DFT results

| Crystal | Symmetry | Case | Theory | Remark | Isotope shift of the harmonic wavenumber (²⁶Mg in place of ²⁴Mg at the defect's Mg) [cm-1] |
|---|---|---|---|---|---|
| wurtzite gallium nitride | P63mc, #186 | Mg(Ga)–In(Ga) pair, charge -1, Cs symmetry, local vibrational mode: the 3rd highest of 3, in a phonon gap | r²SCAN | its lab check passed, but had no case like this | -5.2 |